Calculations on 1/2[110](001) slip in lead sulfide (PbS) [Fm-3m] (interlayer distance across the slip plane: 2.99 Å) with LDA on r²SCAN geometries (remark: not checked against measurements) yield an unstable stacking fault energy γ_usf with relaxation only normal to the slip plane of 329 mJ/m².
With rev-vdW-DF2//r²SCAN+rVV10, we obtain for the reaction [C2H5S]* + MoO2Cl2 → Cl* + [C2H5S]MoO2Cl* at a full inhibitor layer of ethanethiol (bound by EtSH → C2H5S* + ½ H2; 5.9 per nm²) on Mo (110), bare (cell footprint 1.54 nm²) (remark: not checked against measurements) a reaction energy to the adsorbed products, relative to the separated reactants of -1.13 eV and an overall reaction energy, separated reactants to separated products of 1.13 eV.
Calculations on the reaction IiPr → C9H15N2* + H* (by C-H scission; IiPr = 1,3-diisopropylimidazol-2-ylidene) on W (110), bare (cell footprint 1.13 nm²) with rev-vdW-DF2//r²SCAN+rVV10 (remark: not checked against measurements) yield a reaction energy to the adsorbed products, relative to the separated reactants of -3.93 eV.
With rev-vdW-DF2 on r²SCAN+rVV10 geometries, we obtain for the reaction Si-H + CH3OH → Si-OCH3 + H2 of one molecule with one Si-H bond in hydrogenated amorphous silicon carbonitride (SiCN:H) with 39% H (modelled as Si36N22C28H54) (at one 1.49 Å bond picked for a low transition state, with the attacked Si bonded to 1 H, 2 N and 1 C, and the leaving H to 1 Si) (remark: barely checked against measurements; the glass is a bond-switching model; other bonds change too; probably about 0.2 eV too low, to judge by coupled cluster on molecules) a relative TS energy ΔETS (w.r.t. the gas-phase reactant and guest-free glass) of 1.03 eV and a reaction barrier measured from the molecule's most stable state beside the bond of 1.61 eV.
With r²SCAN, we obtain for an In atom (neighbours O at 2.06, 2.11, 2.12, 2.18 and 2.23 Å; nearest metal Zn at 3.02 Å) in underdense amorphous InGaZnO4 of density 5.24 g/cm³ (melt-quench model no. 4, without defects) (remark: not checked against measurements; a learned potential made the glass) an initial-state In 1s core-level shift (CLS) from the mean In binding energy in the defect-free film of -0.27 eV.
Calculations on HCN adsorbed on CN-precovered Ir(111) with 6.8 CN per nm² (1.03 nm² of surface per periodic cell) with optB88-vdW//rev-vdW-DF2 (remark: the same calculation in rev-vdW-DF2 missed its lab check on clean surfaces; the search may have missed a lower arrangement of the layer) yield an adsorbate binding energy (negative = attractive) of -1.49 eV and an adsorption energy relative to that on the clean surface (positive = destabilized) of -0.21 eV.
With LDA, we obtain for α-PbO2-type TiO2 with 1 Be for Ti and 2 Sb for Ti in 8 formula units (lowest arrangement found, stress-free) (remark: the same calculation in r2SCAN+rVV10 missed its lab check; the rutile cell is partly reconstructed; the α-PbO2-type cell is partly reconstructed; these methods wrongly put other TiO2 phases below rutile; the α-PbO2-type cell's phonons weren't tested) a total energy with respect to the rutile phase of -5.3 meV per formula unit.
With CCSD(T)//ωB97X-D3(BJ), we obtain for the gas-phase ion-pair formation e⁻ + Si(NHMe) → Si⁻ + NHMe⁺ (rearranged) + e⁻ (remark: not checked against measurements) a thermodynamic energy threshold E_thr at 0 K of 8.70 eV.
With HSE, we obtain for the fluorine-hydrogen pair (F_{O}–H_{i}) in monoclinic zirconia [P21/c] (charge +1, spin 1/2, on the O site with 3 Zr at a mean 2.09 Å, about C1 symmetry, nucleus: Zr with 6 O at 2.11 to 2.21 Å and 1 F at 2.23 Å, with the most spin) (remark: not checked against measurements; this charge is never the stable one) a CQ(⁹¹Zr) of -28.8 MHz and an asymmetry parameter η of 0.55.
With ωB97M-V//ωB97X-D3(BJ), we obtain for gaseous SnBr2I (name: dibromoiodotin) a cation energy change on optimisation from the neutral molecule's geometry of -0.82 eV and an E(anion//anion) − E(anion//neutral) of -0.72 eV.
With r²SCAN, we obtain for cleavage on the (010) plane of HfO2 [P21/c] (baddeleyite structure, axes a < b < c, β = 100°) (remark: this method missed its lab check; may depend on the slab's thickness; the slab may have begun to change phase, so it may depend on the thickness; leaves out plastic flow and lattice trapping) a Griffith K_Ic for the least tough crack-front direction of 1.02 MPa m^0.5 and a maximum Griffith mode-I fracture toughness over crack-front directions of 1.10 MPa m^0.5.
Calculations on an In atom (bonded to 4 O and 1 H; to 5 O without the defect; 1.98 Å from the defect) at interstitial H (charge -1; as H on metal; nearest metals In at 1.9 Å, In at 2.0 Å, Ga at 3.2 Å, Ga at 3.3 Å and In at 3.3 Å) in a-In–Ga–Zn–O with cation ratio In:Ga:Zn = 2:1:1 with r²SCAN (remark: not checked against measurements; a learned potential made the glass; usually not the lowest form at this charge; without the cell's charged background, about 0.2 eV higher per unit of positive charge; with the core hole its sign may differ) yield an initial-state In 1s core-level shift (CLS) from the mean In binding energy in the defect-free film of 0.49 eV and an initial-state In 1s core-level binding energy shift relative to the same atom in the defect-free structure of -0.27 eV.
Calculations on an Al atom (in C4H9AlO; bonded to O and C, and to 2 O of the surface) of the adsorbed product of the step O-AlMe(OiPr)* + H → O-Al(OiPr)(CH2)* + H2 (earlier: AlMe2(OiPr) monomer binds at O-H and loses Me as CH4) on (101) surface of α-cristobalite SiO2 with a single-silanol density of 4.9 nm⁻² (adsorbed at a surface density of 0.61 × 10¹⁴ per cm²) with r²SCAN on r²SCAN+rVV10 geometries (remark: the product may have lower forms) yield a Bader charge on Al in the ground state of 2.43 e, an Al Bader charge (core-hole state, incl. hole charge) of 2.79 e and an increase in the adsorbate's Bader electron population with the core hole (an overestimate of the charge transfer) of 0.24.
With LC-ωPBE-D3(BJ)/SMD//B3LYP-D4, we obtain for the aqueous cleavage of the Si-C bond of Si(OSiH3)(OH)2-CH3 (a cluster model of a low-k organosilicate) by water (3 further explicit waters, in pure water, a second alternative to the lowest path found, dissociative path) (remark: this method missed its lab check; rough, as a constrained structure stands in for a saddle) an overall free-energy barrier ΔG‡ (25 °C, largest climb from the reactants or any earlier minimum) of 207.8 kJ mol⁻¹.
Calculations on the gas-phase reaction GeMe3(OEt) → GeHMe3 + MeCHO with PBE0-D3(BJ) (remark: not checked against measurements) yield a single-step enthalpy barrier at 298 K of 245.0 kJ mol⁻¹ and an entropy of activation at 298 K and 1 bar (one step) of -8 J/(mol K).
With ωB97M-V/SMD//B3LYP-D4, we obtain for the fifth transition state in the aqueous cleavage of the Si-N bond of Si(NH2)3-NHSiF3 (a cluster model of silicon nitride) by HF with H3O⁺ (3 further explicit waters, etchant at 1 mol/L, its parts already together, associative path; at this point: 2 H transfers) a Si-N Wiberg bond order (bond to the leaving group) of 0.40, an IAO atomic charge at the Si centre of 1.79 e and an IAO charge on the leaving N of -1.01 e.
With rev-vdW-DF2, we obtain for CH2CHC/Ru(10-15) a shortest C–Ru bond length between adsorbate and surface of 1.99 Å, a shortest H–Ru bond length between adsorbate and surface of 1.96 Å, a longest C-C bond length in the adsorbate of 1.45 Å and a max. C-H bond length (adsorbate) of 1.15 Å.
With LAK on r²SCAN geometries, we obtain for an O atom (bonded to 4 In at 2.10 to 2.50 Å) in a-InZnO (In:Zn = 5:1) (melt-quench model no. 1, without defects) (remark: such values missed their lab check; a learned potential made the glass) a ¹⁷O QCC (C_Q) of 2.74 MHz.
With B3LYP-D4/C-PCM, we obtain for Si–N bond cleavage by aqueous H2F3⁻ in the silicon nitride cluster model Si(OH)3-NHSiH3 (extra explicit waters: 3, etchant: 1 M, mechanism: associative) (remark: this method missed its lab check; ωB97M-V's Si-N barriers are far below those from measured etch rates) a Gibbs free energy rise ΔG (25 °C, between the two barrier-defining points of ωB97M-V) of 55.1 kJ mol⁻¹.
Calculations on SiH3(NiPr2) adsorbed on bare β-Ga2O3(010) (coverage 0.73 per nm², reacted: split into SiC6H16N (on Ga and O) and H (on Ga), 1 Si-H bond opened) with RPBE-D3//r²SCAN+rVV10 (remark: not checked against measurements; the surface is metastable, as it has a lower form; other products may be lower) yield an adsorption energy with surface reaction, referenced to the gas-phase molecule (exothermic negative) of -2.97 eV.
Calculations on gaseous Hf(NMe2)4(NMe3) with PBE0-D3(BJ) yield a molecular dipole moment of 3.40 D, an energy of the highest occupied molecular orbital of -5.06 eV, a computed HOMO–LUMO gap of 4.71 eV, a zero-point vibrational energy of 1175.8 kJ mol⁻¹, a standard absolute molar entropy, 298 K of 733 J/(mol K) and a harmonic frequency of the mode with the highest IR intensity of 2942 cm^-1.
Calculations on wz-AlN with a cation-site Y concentration of 33.3% ((0001) film, εxx = εyy = -1%, single SQS cell (Al32Y16N48)) with GGA-PBEsol (remark: the same calculation in r2SCAN+rVV10 missed its lab check) yield a basal-plane high-frequency permittivity ε∞,11, 3 ∥ c of 5.68 and an ε∞ (E ∥ c) of 5.77.
Calculations on the elementary step cyclo[C(CH2CH3)(SiH)CHCHCHCH]* → C5H4Et* + SiH* on the silicon-terminated CoSi2(111) surface with optB88-vdW//rev-vdW-DF2 (remark: not checked against measurements) yield a ΔEr (each adsorbed species calculated separately) of 0.01 eV.
With HSE06 on r²SCAN+rVV10 geometries, we obtain for wz-GaN with a cation-site Sc concentration of 45.8% (0 GPa, one Ga26Sc22N48 quasirandom supercell, lowest of the unconstrained ferroelectric switching paths found, 48 formula units) (remark: not checked against measurements) a ΔEsw (switching barrier) of 67.2 meV per formula unit.